crystal	symmetry	system	theory	remark	result
La₃CrAlS₇	P6₃, No. 173	neutral S self-interstitial, 24 atoms per supercell, pure elements as reference	HSE06	doubtful: it includes the strain energy of another functional's geometry	formation energy E_f 1.51 eV
zinc orthostannate(110) slab	Cmmm, No. 65	film 9.6 angstroms in thickness	HSE06	-	computed electronic band gap 3.19 eV
Co2NiAl	I-4m2	neutral Ni vacancy, 32-atom cell	PBEsol	-	D(E) averaged from about 0.4 eV below to about 0.4 eV above E_F 1.048 states/eV per atom; DOS spin polarization near E_F -50.91 %; M_tot per cell 21.12 μ_B; maximum spin magnetic moment on a single atom 1.455 μ_B
Mg2La3Pt2AuIn	Amm2	-	HSE06	-	computed electronic band gap 0.00 eV